[SCAN+rVV10] TaCuAl6 (P4/mmm), Mn substituting for Cu, 1 in 4: density of states within about 0.4 eV of the Fermi level = 0.457 states/eV per atom
[r²SCAN+D3(BJ)] (0 0 1)-oriented orthorhombic CaLaSi2 surface (Cmcm), d_slab = 9.8 Å: work function = 3.76 eV
[r²SCAN] MgCu2SiSTe3 (Cm), I substituting for Te (site 1 of 2), 1 in 12: lattice constant a = 8.505 Å, lattice constant b = 8.406 Å, lattice constant c = 6.992 Å, mean distance from the doped site to its 4 nearest neighbours = 2.848 Å, change in volume per atom = 1.374 %
[r²SCAN] La2PdAu3Ge4 (P4mm), Pt substituting for Au (5-fold site), 1 in 12: substitution energy = -1.22 eV
[HSE] hexagonal copper(I) phosphide, S atom occupying a P lattice site, site fraction 1/6 (remark: doubtful: it includes the strain energy of another functional's geometry): substitution energy = 0.73 eV
[HSE] tetragonal Cr3B2 (P4/mbm), neutral antisite Cr on the B sublattice, calculated in a cell of 30 atoms: density of states within about 0.4 eV of the Fermi level = 0.422 states/eV per atom
[PBEsol+D3] monoclinic ordered In0.5Al0.5Cl3 (C2), ultrathin sheet, 2L: calculated smallest direct gap = 3.933 eV
[GGA-PBEsol] monoclinic strontium iron niobate (Sr2FeNbO6) (P2_1/c), (0 1 0) slab, d_slab = 5.6 Å (remark: not the ground state): ionization potential = 3.40 eV
[HSE] Ti2GaC (R-3m), neutral C vacancy, 28-atom cell: density of states within about 0.4 eV of the Fermi level = 0.350 states/eV per atom
[HISS] (1 1 0)-oriented tetragonal Sc2ZrZn surface (P4/mmm), d_slab = 9.0 Å (remark: doubtful: it includes the strain energy of another functional's geometry): surface energy = 1.30 J/m²
[r²SCAN+SOC] B2 VRu (Pm-3m), Nb substituting for V, 1 in 16: density of states within about 0.4 eV of the Fermi level = 1.425 states/eV per atom
[HSE] triclinic BaLaZnNbO6 (P1): lattice constant a = 5.701 Å, lattice constant b = 5.702 Å, lattice constant c = 5.703 Å